r2SCAN+rVV10 gives Ca6MnP5 [P63/mcm, no. 193] a shortest Mn–P distance of 2.23 Å and a shortest Ca–P distance of 2.84 Å.
r2SCAN+rVV10 gives Rb2EuCdBi2 [P-4m2, no. 115] a shortest Cd–Bi distance of 3.18 Å, a shortest Eu–Bi distance of 3.18 Å and a shortest Rb–Bi distance of 3.83 Å.
r2SCAN meta-GGA gives BaNiNpS3 [Cmcm, no. 63] a shortest Ni–S distance of 2.28 Å, a shortest Np–S distance of 2.67 Å and a shortest Ba–S distance of 3.13 Å.
r2SCAN+rVV10 gives C15H17N3O2S [P-1, no. 2] a shortest H–N distance of 1.01 Å, a shortest C–H distance of 1.08 Å, a shortest O–N distance of 1.23 Å, a shortest C–N distance of 1.35 Å, a C–C nearest-neighbor distance of 1.37 Å and a shortest C–S distance of 1.68 Å.